- Ga3AlSbAs3 (space group Pmm2): DFT (r2SCAN) lowest zone-center optical phonon frequency (negative if imaginary) 68.73 cm^-1, average lattice thermal conductivity at room temperature 27.81 W/mK, average lattice thermal conductivity of the isotopically pure crystal at room temperature 28.38 W/mK
- Rb2MgSiO4 (space group I-42m): MACE-MPA-0 (machine-learned potential) lowest zone-center optical phonon frequency (negative if imaginary) -64.69 cm^-1
- ScAlN2 (space group P-4m2), (001) plane strained biaxially by +1%: DFT (r2SCAN) lowest zone-center optical phonon frequency (negative if imaginary) 286.9 cm^-1, average lattice thermal conductivity at room temperature 88.30 W/mK, phonon thermal conductivity κ_ph in the plane normal to c at room temperature 100.5 W/mK, c-axis lattice thermal conductivity at room temperature 63.93 W/mK, average lattice thermal conductivity of the isotopically pure crystal at room temperature 88.36 W/mK
- InGa3PAs3 (space group Amm2): DFT-PBEsol lowest zone-center optical phonon frequency (negative if imaginary) 41.96 cm^-1, average lattice thermal conductivity at room temperature 16.41 W/mK, average lattice thermal conductivity of the isotopically pure crystal at room temperature 16.54 W/mK
- CsLuSe2 (space group P63/mmc), on the lattice of CsLuS2: r²SCAN+D3(BJ)-ATM lowest zone-center optical phonon frequency (negative if imaginary) 39.77 cm^-1, average ε_∞ 5.641, direction-averaged n(0) 2.375, birefringence Δn (n_e − n_o) -0.143
- PbCl4 (lead(IV) chloride) (space group C2/c): rVV10 lowest zone-center optical phonon frequency (negative if imaginary) 30.49 cm^-1
- BaSiN2 (space group I-42d): HISS lowest zone-center optical phonon frequency (negative if imaginary) 90.00 cm^-1
- Ag2GaBSSe3 (space group P1), +1% biaxial strain in the (001) plane: DFT-PBEsol lowest zone-center optical phonon frequency (negative if imaginary) 36.16 cm^-1
- vulcanite copper monotelluride (space group Pmmn): DFT (LDA) lowest zone-center optical phonon frequency (negative if imaginary) 61.74 cm^-1
- RbCaSbBr6 (space group P312): DFT-PBEsol lowest zone-center optical phonon frequency (negative if imaginary) 18.89 cm^-1, average ε_∞ 3.405, direction-averaged n(0) 1.845, birefringence Δn (n_e − n_o) -0.151
- RhCuTe4 (space group P2/m), -0.8% uniaxial strain parallel to [100]: DFT-PBEsol lowest zone-center optical phonon frequency (negative if imaginary) 67.52 cm^-1
- HfTiGe (space group I4/mmm): hybrid DFT (HSE06) lowest zone-center optical phonon frequency (negative if imaginary) 94.88 cm^-1
- GeBiTe2Se (space group C2): PET-OMat-S+D3(BJ) (machine-learned potential) lowest zone-center optical phonon frequency (negative if imaginary) 19.84 cm^-1
- K3O4Cl (space group I4/mmm): DFT-PBEsol lowest zone-center optical phonon frequency (negative if imaginary) 41.74 cm^-1
- MgRhZn (space group Pm): PET-MAD-S 1.6 (machine-learned potential) (remark: doubtful) lowest zone-center optical phonon frequency (negative if imaginary) 68.22 cm^-1
- V2MoCr (space group Fm-3m), +0.75% uniaxial strain parallel to [110]: DFT-PBEsol lowest zone-center optical phonon frequency (negative if imaginary) 241.6 cm^-1
- MnFeAuAl3 (space group I4/mmm): DFT-PBEsol lowest zone-center optical phonon frequency (negative if imaginary) 31.23 cm^-1
- AgBiF4 (space group I4_1/amd), (001) in-plane biaxial strain of +2.4%, no out-of-plane cell relaxation: hybrid DFT (HSE06) lowest zone-center optical phonon frequency (negative if imaginary) -98.91 cm^-1
- Ni2GeO4 (space group Fd-3m), +2% biaxial strain in the (001) plane: DFT (r2SCAN) lowest zone-center optical phonon frequency (negative if imaginary) 151.9 cm^-1
- Hf5C (space group R-3m): r²SCAN+D3(BJ) lowest zone-center optical phonon frequency (negative if imaginary) 40.07 cm^-1
- ZrTiTe4 (space group P2/m): BEEF-vdW lowest zone-center optical phonon frequency (negative if imaginary) 48.97 cm^-1
- Cd3S2Se (space group Immm), at 1 GPa: DFT-PBEsol lowest zone-center optical phonon frequency (negative if imaginary) 56.34 cm^-1
- Al3B3As4Sb2 (space group P3m1): SG4 lowest zone-center optical phonon frequency (negative if imaginary) 34.90 cm^-1
- LaHfP2 (space group R-3m): PET-MAD-S 1.6 (machine-learned potential) lowest zone-center optical phonon frequency (negative if imaginary) 96.93 cm^-1